Computed values

We ran GGA-PBEsol on GeSc$_{2}$Te$_{4}$ (#119) and found that its ρ$_{calc}$ is 5.708 g/cm3, its mean NN distance is 2.884 Å, its length of lattice vector a is 5.826 Å, its c lattice constant is 11.54 Å and its ⟨d⟩ from the Sc site to its 6 NNs is 2.902 Å. When FeGeSi (#46) (+1.8% shear strain between [001] and [100]) is calculated with GGA-PBEsol, the net magnetic moment μ is 0.4 μ_B/atom.